[B2GP-PLYP-D3(BJ)//ωB97X-D3(BJ)] gas-phase dissociative electron attachment e⁻ + Al(CH2Ph)Cl2 → AlCl2 + CH2Ph⁻ (remark: not checked against measurements): thermochemical threshold energy at 0 K = 2.16 eV
[PBE0-D3(BJ)//ωB97X-D3(BJ)] loss of neutral CO on electron ionization of gas-phase Ag(CO) to leave Ag⁺ and 2 free electrons (remark: not checked against measurements): thermochemical threshold energy at 0 K = 7.74 eV